{"compound": "BaHfBi2", "space_group": "R-3m", "system": "+2% biaxial strain in the (0001) plane", "method": "MS-PBEl", "density of states within about 0.2 eV of the Fermi level [states/eV per atom]": 0.243, "mean Fermi velocity [10⁵ m/s]": 5.376, "energy relative to the unstrained cell [meV/atom]": 4.562, "mean in-plane stress, positive in tension [GPa]": 1.148}
{"compound": "Rh4Sn3Pb5", "space_group": "P-43m", "system": "+2.4% uniaxial strain along [110], other dimensions held", "method": "DFT (PBEsol)", "remark": "without LO-TO splitting", "highest zone-center phonon frequency [cm⁻¹]": 151}
{"compound": "NaLiBe2As2", "space_group": "P-3m1", "method": "RPA@r2SCAN", "remark": "doubtful: it includes the strain energy of another functional's geometry", "formation energy [eV per atom]": -0.56}
{"compound": "Hg5Zn2Se7", "space_group": "I-4m2", "method": "PET-OMat-S (machine-learned potential)", "remark": "without LO-TO splitting", "highest zone-center phonon frequency [cm⁻¹]": 192}